Task: estimate the DFT-r2SCAN result for W3Tc in Fm-3m.
Answer: theoretical density 17.38 g/cm^3, energy relative to competing phases 49 meV/atom, cohesive energy 7.49 eV per atom and electronic DOS g(EF) 0.72 per eV per atom

Q: What does r2SCAN+rVV10 give for orthorhombic CuCrZrSe4 in #74?
A: The heat of formation is -1.0 eV per atom.

Q: What does DFT-r2SCAN give for monoclinic BeGa2O4 in #6?
A: The theoretical density is 4.50 g/cm^3, the energy relative to competing phases is 78 meV/atom and the cohesive energy is 5.24 eV per atom.

Task: estimate the DFT-r2SCAN result for tetragonal mercury telluride in #124.
Answer: theoretical density 6.43 g/cm^3, energy relative to competing phases 129 meV/atom and cohesive energy 1.44 eV per atom
In the lab, HgTe (F-43m) shows a density of 8.17 g/cm³ and a cohesive energy of 71.7 kcal/mol.